[HISS] InSnBr3 [R3c]: calculated smallest valence-to-conduction band gap at the same k-point = 2.292 eV
[PBEsol] Pb2CdS2Se [I4/mmm], substitutional Bi impurity at the Pb site, 1 in 10: unit cell dimension a = 4.118 angstrom, lattice constant c = 17.40 angstrom, doped-site bond distance d_avg, averaged over the 6 nearest neighbours = 2.860 angstrom, relative change in mean atomic volume = -0.120 %
[PBEsol] HfWTi2O8 [C2], neutral Hf self-interstitial, 36-atom cell: density of states within about 0.4 eV of the Fermi energy = 0.404 states/eV per atom, spin polarisation in the vicinity of the Fermi level = 24.30 %, total spin magnetic moment of the cell = 2.76 μB, largest single-site spin moment (m_max) = 0.474 μB
[PET-OMat-S (machine-learned potential)] ordered Mg0.75Zn0.25CN2 [C2]: ΔEf = -0.52 eV/atom
[MS0] ordered InGa0.5Al0.5O3 [R-3]: orientationally averaged effective hole mass (harmonic average) = 1.473 m₀
[optB86b-vdW] BaPtBiO6 [P312], neutral H interstitial, 27-atom cell, from the pure elements (remark: doubtful: it includes the strain energy of another functional's geometry): formation energy E_f = -1.50 eV
[PBEsol] In5P2Sb3 [Immm]: lowest zone-center optical phonon frequency (negative if imaginary) = 19.27 cm-1
[PET-OMat-S (machine-learned potential)] MgHf4N5 [I4/m], (110) facet, 10.0 Å film: γ_surf = 2.02 J/m2